Simulation summary

bare cubic TaN(100), distorted, surface Ta atom (bonded to 5 N, and to F of the adsorbate; 0.5 Å below the adsorbate-free surface's top heavy atom) beside reacted HF (split into F (on Ta) and H (on Ta)), coverage 0.65 per nm² / r2SCAN on r2SCAN+rVV10 geometries (remark: the thin slab distorts; the surface is metastable, as it has a lower form; other products may be lower) / Bader charge of Ta (ground state): 2.17 e / Bader charge of Ta (with the core hole, counting its charge): 1.69 e